Simulation summary

Sr<sub>2</sub>GeO<sub>4</sub> (space group P2<sub>1</sub>/c) was studied in an estimate of Ce³⁺'s light (r2SCAN+U ΔSCF and a learned potential's force constants, scaled to measurement), where its estimated Ce³⁺ 5d→4f emission energy equals 3.00 eV.

Within r2SCAN+rVV10, K<sub>2</sub>PbBi<sub>2</sub> (space group C2/m) is found to have a formation energy of the most stable exchange antisite pair of 0.18 eV.